Simulation summary

formula & case & functional & remark & energy barrier for collective wall migration by one step (O remains in its cation tetrahedron) [mJ/m²] \\
\hline
the 180° domain wall on (010) in polar orthorhombic (Pca21) HfO2 & with the tetragonal pattern reversed and the polar layers shifted by half a cell, at +2% biaxial strain across the polar axis & HSE06 on r2SCAN+rVV10 geometries & not checked against measurements; the path didn't fully converge & 250.8 \\